Simulation summary

Au7 In1 O4 (C2/m) by DFT-PBE => ΔHf 0.0 eV per atom
Ir1 Pt1 Si4 Ti2 (Pm) by DFT-PBE (remark: doubtful: it includes the strain energy of another functional's geometry) => ΔHf -0.6 eV per atom
In2 N1 P1 (Cm) by DFT-PBE (remark: doubtful: it includes the strain energy of another functional's geometry) => ΔHf 0.1 eV per atom
Re1 S1 Te1 (R3m) by SCAN (remark: doubtful: it includes the strain energy of another functional's geometry) => ΔHf 0.0 eV per atom
As1 Ca3 Sb1 (Pm3̄m) by vdW-DF-C09 => ΔHf -1.0 eV per atom
C1 Mo2 N1 Ti2 (Cmmm) by MACE-MPA-0 (machine-learned potential) => ΔHf -0.7 eV per atom
LuFePt (Imma) by DFT-PBE => ΔHf -0.7 eV per atom
Ti4WC5 (R-3m) by DFT-PBEsol => ΔHf -0.8 eV per atom
Ir1 Si4 Ti3 (Pm) by PET-OMat-S (machine-learned potential) => ΔHf -0.6 eV per atom
Fe2 Ni1 Pt3 (Pmm2) by DFT-r2SCAN (remark: doubtful: it includes the strain energy of another functional's geometry) => ΔHf -0.2 eV per atom
Cd1 Cu1 O3 Sn1 (P4mm) by r2SCAN+D3(BJ) => ΔHf -0.9 eV per atom
antiperovskite ZnCo₃C by DFT-PBE => ΔHf 0.0 eV per atom